At the WC level, PdNiSi (space group P4/nmm) shows a mean density of states in a window of roughly ±0.2 eV centred on EF of 0.138 states/eV per atom.

At the r²SCAN level, Ta4B3P (space group R-3m) (fixed Ta4C3P cell) shows a mean density of states in a window of roughly ±0.2 eV centred on EF of 0.339 states/eV per atom.

At the r²SCAN level, MgZrAu (space group P4/nmm) shows a mean density of states in a window of roughly ±0.2 eV centred on EF of 0.328 states/eV per atom, a G_Hill of 41.28 GPa, a Hill-averaged Young's modulus of 104.8 GPa, a second-order elastic constant C11 of 129.5 GPa, a second-order elastic constant C12 of 65.93 GPa and a second-order elastic constant C13 of 60.42 GPa.

At the PBEsol level, TaPd7 (space group Fm-3m) shows a mean density of states in a window of roughly ±0.2 eV centred on EF of 0.804 states/eV per atom.

According to AM05, Ta2Se3 (space group P21/m) (+1.5% strain applied along the [100] axis) has a mean density of states in a window of roughly ±0.2 eV centred on EF of 0.423 states/eV per atom.

At the vdW-DF-cx level, NbMo2S3Te2Se (space group Cm) shows a mean density of states in a window of roughly ±0.2 eV centred on EF of 0.351 states/eV per atom.

According to WC, AgAu2InSb2 (space group P-4m2) has a mean density of states in a window of roughly ±0.2 eV centred on EF of 0.349 states/eV per atom.

According to r²SCAN, FeCo2Rh (space group C2/m) has a mean density of states in a window of roughly ±0.2 eV centred on EF of 0.718 states/eV per atom, a ⟨vF⟩ of 3.753 10⁵ m/s, a spin polarization near EF of -62.63 % and a largest local spin magnetic moment μ_spin of 3.117 μB.

At the LDA (VWN) level, SrZrSb (space group I4/mmm) shows a mean density of states in a window of roughly ±0.2 eV centred on EF of 0.971 states/eV per atom.

According to HSEsol, Ta2WS2Se4 (space group P3m1) has a mean density of states in a window of roughly ±0.2 eV centred on EF of 0.350 states/eV per atom.

According to WC, Hf2Zr4FeSn2 (space group Amm2) has a mean density of states in a window of roughly ±0.2 eV centred on EF of 1.073 states/eV per atom.

According to HSE06, NiGe (space group P213) has a mean density of states in a window of roughly ±0.2 eV centred on EF of 0.188 states/eV per atom.

At the PBEsol level, Re4Fe2PtPd3 (space group P4mm) (on the lattice of Re4Fe2PtNi3) shows a mean density of states in a window of roughly ±0.2 eV centred on EF of 0.967 states/eV per atom, a spin polarization near EF of 6.33 % and a largest local spin magnetic moment μ_spin of 1.458 μB.

According to rMS-RPBEl, LuAlC (space group Cmcm) has a mean density of states in a window of roughly ±0.2 eV centred on EF of 0.116 states/eV per atom.

According to HSE06, In3PbBi (space group P21/m) (remark: doubtful) has a mean density of states in a window of roughly ±0.2 eV centred on EF of 0.262 states/eV per atom.

At the PBEsol level, Mo2Ir3Co3 (space group Pm) (+1% strain applied along the [100] axis) shows a mean density of states in a window of roughly ±0.2 eV centred on EF of 0.821 states/eV per atom, a spin polarization near EF of 6.71 %, a largest local spin magnetic moment μ_spin of 0.593 μB, a strain energy Es of 1.637 meV atom⁻¹ and a stress along the uniaxial loading direction (positive for tension) of 4.153 GPa.

At the PBEsol+SOC level, Ti2Nb3Ni5 (space group P4/mmm) shows a mean density of states in a window of roughly ±0.2 eV centred on EF of 1.051 states/eV per atom.

At the vdW-DF-cx level, Ta2Te3 (space group C2/m) ((001) in-plane biaxial strain of +1%) shows a mean density of states in a window of roughly ±0.2 eV centred on EF of 0.362 states/eV per atom.

According to r²SCAN, TiMnFePt (space group Pmmm) (ε = +2.4% along [001], all other strain components zero) (remark: doubtful) has a mean density of states in a window of roughly ±0.2 eV centred on EF of 0.564 states/eV per atom, a ⟨vF⟩ of 3.042 10⁵ m/s, a spin polarization near EF of -72.93 %, a largest local spin magnetic moment μ_spin of 3.688 μB, a strain energy Es of 5.791 meV atom⁻¹ and a stress along the uniaxial loading direction (positive for tension) of 5.376 GPa.

At the PBEsol level, CaRhF6 (space group R-3m) shows a mean density of states in a window of roughly ±0.2 eV centred on EF of 0.779 states/eV per atom, a spin polarization near EF of -96.30 % and a largest local spin magnetic moment μ_spin of 0.648 μB.

At the r²SCAN level, Ni2Se3 (space group R-3) ((0001) in-plane biaxial strain of -0.5%) shows a mean density of states in a window of roughly ±0.2 eV centred on EF of 0.580 states/eV per atom, a strain energy Es of 0.529 meV atom⁻¹ and a ⟨σ∥⟩ (tension positive) of -0.845 GPa.

According to LDA, RhO2 (space group R-3m) (on the lattice of CoO2) has a mean density of states in a window of roughly ±0.2 eV centred on EF of 1.155 states/eV per atom, a ⟨vF⟩ of 1.436 10⁵ m/s, a spin polarization near EF of -7.20 % and a largest local spin magnetic moment μ_spin of 0.237 μB.

According to MS-B86bl, Al3As2Se (space group P-3m1) has a mean density of states in a window of roughly ±0.2 eV centred on EF of 0.163 states/eV per atom.

At the r²SCAN level, MnCu3Te2Se2 (space group Cmm2) shows a mean density of states in a window of roughly ±0.2 eV centred on EF of 0.597 states/eV per atom, a spin polarization near EF of 28.77 %, a G_Hill of 15.17 GPa, a Hill-averaged Young's modulus of 37.38 GPa, a largest local spin magnetic moment μ_spin of 3.512 μB and a Poisson's ratio νH in the Hill approximation of 0.232.